crystal	space group	case	method	remark	result
orthorhombic HfTaWMo	Pmmm	on the lattice of TiTaWMo	PET-MAD-S 1.6 (machine-learned potential)	-	lowest optical phonon at the zone centre (negative if imaginary) 113.4 cm⁻¹
Cr4PtGaS8	F-43m	-	HSE	doubtful: the run may have ended in a false, metastable or unconverged electronic or spin state	density of states within about 0.4 eV of the Fermi level 0.212 states/eV per atom; spin polarisation near the Fermi level -61.04 %
monoclinic Sr$_5$MgSe$_4$S$_2$	C2/m	-	PET-MAD-S 1.6 (machine-learned potential)	-	volume 28.1 Å³ per atom
cubic Pt$_6$AuAs	Fm$\bar{3}$m	on the lattice of Pt6AuSb	SCAN+rVV10	-	density of states within about 0.2 eV of the Fermi level 0.902 states/eV per atom
orthorhombic Ru$_3$Cu	Pmmm	-	PET-OMAD-S (machine-learned potential)	-	energy of formation 0.24 eV per atom
rhombohedral Ba$_3$NiO$_4$	R$\bar{3}$c	+2.4% uniaxial strain along [11-20], other dimensions held	r²SCAN	-	largest spin moment on one atom 1.380 μB; uniaxial stress, positive in tension 3.060 GPa
orthorhombic Hf$_3$VSi$_4$	Pmmm	on the lattice of Ti3VSi4	HSE	-	calculated band gap 0.00 eV
monoclinic Sr$_2$MnZnO$_2$Se$_2$	Cm	-	r²SCAN	-	volume 21.0 Å³ per atom